Computed values

Compound, Case, Method, Remark, Result
"methylated amorphous SiO2 (a model of SiOCH), with 2.8 Si-CH3 and 1.4 OH per nm²", "CF3COOH adsorbed, 1.45 nm² cell, gas at 10 Pa", transition-state theory on optB88-vdW//r2SCAN+rVV10, not checked against measurements; one patch of a glass that a learned potential made; the slab may have a lower form, "log10 of the equilibrium fractional coverage by the intact molecule, ignoring reactions (250 °C) -5.6"
clean Mo(110), "MoOF4 adsorbed on a full inhibitor layer of aniline (bound by aniline → C6H6N* + ½ H2; 2.6 per nm²), 1.54 nm² cell, gas at 10 Pa", transition-state theory on optB88-vdW//r2SCAN+rVV10, "not checked against measurements; each molecule is taken to wait as the bound ion; its electronic state is in doubt; the adsorbed precursor is ionized, so this holds only at about one per cell; with estimated vibrations", "log10 of the equilibrium fractional coverage by the intact molecule, ignoring reactions (400 °C) -0.4"